Calculations on Al(N(CH3)2)2(MeCp) adsorbed on Al-terminated D023-ZrAl3(110) with optB88-vdW//rev-vdW-DF2 (remark: the same calculation in rev-vdW-DF2 missed its lab check on binding energies) yield a free energy of adsorption with harmonic vibrational contributions at 200 °C and 10 Pa of -1.38 eV, a free energy of adsorption with harmonic vibrational contributions at 300 °C and 10 Pa of -1.03 eV and a free energy of adsorption with harmonic vibrational contributions at 400 °C and 10 Pa of -0.68 eV.

With optB88-vdW//rev-vdW-DF2, we obtain for Al(Me-amd)Cl2 adsorbed on Al/Cu-terminated η2-CuAl(001) (axes b < c < a) (Me-amd: N,N'-dimethylacetamidinate) (remark: the same calculation in rev-vdW-DF2 missed its lab check on binding energies) a free energy of adsorption with harmonic vibrational contributions at 200 °C and 10 Pa of -0.58 eV, a free energy of adsorption with harmonic vibrational contributions at 300 °C and 10 Pa of -0.26 eV and a free energy of adsorption with harmonic vibrational contributions at 400 °C and 10 Pa of 0.06 eV.